Simulation summary

bilayer of boron phosphide on MoSSe (Se-Mo-S from the bottom) in AbA Cb stacking, sites lettered from the bottom, anions in capitals, strained to a common lattice / optB86b-vdW (remark: not checked against measurements; sensitive to the choice of valence shells) / energy vs. the AbA Ba stacking -28.48 meV per unit cell / spacing of the atomic planes bounding the van der Waals gap 3.250 angstrom